Computed values

SrF2(111), reaction Sr(TMEDA)* + 2 F* → Sr vacancy + SrF2(TMEDA)(g) (TMEDA = tetramethylethylenediamine) at a top Sr atom (originally bonded to 7 F), 1.29 nm² cell | rev-vdW-DF2//r²SCAN+rVV10 (remark: not checked against measurements) | desorption energy of the etch product: 5.63 eV
F-doped amorphous Ga-Zn-O (one F_O, Ga:Zn = 2:1), O site originally coordinated by two Ga at 1.80 and 1.84 Å and one Zn at 2.13 Å | DFT-r2SCAN (remark: a learned potential made the glass; not checked against measurements; one site in one model) | Fermi level, counted upwards from the conduction band minimum, at which the ion takes two electrons and parts into a neutral O vacancy and a distant ion (charge +1): 0.17 eV
cubic Ni3Si in Pm-3m, #221, vacancy-mediated migration of La, on the Ni sublattice, in a pair with one Ni vacancy | DFT-r2SCAN (remark: in the lowest pair an atom of Si has filled the Ni vacancy and left its own site empty) | Bader charge of La (in the lowest state): 1.13 e | magnetic moment of La (in the lowest state): 0 μB | relaxation volume (in the lowest state): 14.4 Å³ | shortest La-Ni distance (in the lowest state): 2.40 Å | shortest La-Si distance (in the lowest state): 2.98 Å
MgZnO2 (Pmc21) with 6.25% of the Mg sites occupied by In (1.3×10²¹ cm⁻³), ordered alloy supercell, periodic charge-neutral doping, pristine r2SCAN lattice constants, SOC not included | DFT-r2SCAN (remark: the same calculation in HSE06 missed its lab check) | optical effective mass of the electrons: 0.547 m_e | unscreened plasma energy: 1.83 eV
cubic AlNi in Pm-3m, #221, random substitution of aluminum by silicon, Al-site fraction 12%, overall site fraction 6.1/100 | r²SCAN on PBEsol geometries | density of states at the Fermi level: 0.36 states/(eV atom)
amorphous indium gallium zinc oxide with an atomic ratio of In:Ga:Zn = 3:2:1, O atom (bonded to 2 In, 1 Ga and 1 Zn at 1.94 to 2.20 Å), pristine, quenched model 3 | DFT-r2SCAN (remark: such values missed their lab check; a learned potential made the glass) | quadrupole coupling C_Q of ¹⁷O: -2.72 MHz | field-gradient asymmetry η: 0.79
bare RuAl(110) surface, ordered monolayer of the alkyne C8H6 (R-C≡CH → RCC* + ½ H2, R = phenyl), 3.19 × 10¹⁴ molecules/cm², 2 per cell | r²SCAN+rVV10 on rev-vdW-DF2 geometries (remark: this kind of calculation missed its lab check; r2SCAN+rVV10's magnetism here may be an artefact; such changes were mostly too negative) | change in work function on coating: -1.10 eV
monoclinic HfO2, Ca dopant on a Hf site paired with H at an interstitial site, charge 0, spin 1/2, about C1 symmetry, nucleus: O with 3 Hf at 2.10 to 2.15 Å and 1 O at 2.31 Å, 2.31 Å from the atom with the most spin | DFT-HSE06 (remark: this charge is never the stable one) | net p spin on the atom (in its PAW sphere): 0.281 electrons